First-principles data

When P on Si's site next to a vacancy of Si in 3C-SiC [F-43m] (3C polytype, charge -1, spin 1, about Cs symmetry, nucleus: Si with 4 C at 1.82 to 1.91 Å, 1.82 Å from the atom with the most spin, mean of 2 alike) is calculated with DD-PBE0 on HSE06 geometries, the net unpaired spin inside the atomic Voronoi polyhedron is 0.004 electrons.

When the Sr–Ta complex (Sr_Hf–Ta_Hf) in m-HfO2 (charge 0, spin 1/2, about C1 symmetry, nucleus: Ta with 7 O at 1.86 to 2.23 Å, part of the defect, 3.87 Å from the atom with the most spin) is calculated with DD-PBE0 on HSE06 geometries, the net unpaired spin inside the atomic Voronoi polyhedron is 0.000 electrons.